When the (100) surface of Pt5Ge2 in C2/c is calculated with GGA-PBEsol, the work function is 5.0 eV.
When the (105) surface of ZrRh$_{2}$Si$_{2}$ in I4/mmm is calculated with r²SCAN, the work function is 4.3 eV.
We ran r²SCAN on the (11-2) surface of Fe7Al3 in C2/m and found that its work function is 4.8 eV.
When the (11$\bar{2}$0) surface of Pd$_{2}$BiTe in P$\bar{6}$m2 is calculated with r2SCAN+rVV10, the work function is 4.7 eV.
We ran r²SCAN on the (102) surface of Ti$_{5}$Hg$_{3}$ in P4/mmm and found that its work function is 3.9 eV.
We ran r²SCAN on the (100) surface of CaFeO3 in Pnma and found that its work function is 5.8 eV.
We ran r²SCAN on the (010) surface of Er2Ni2Au in Cmmm (no spin) and found that its work function is 4.1 eV.
When the (311) surface of NaLaPb$_{2}$ in P4/mmm is calculated with r²SCAN, the work function is 3.0 eV.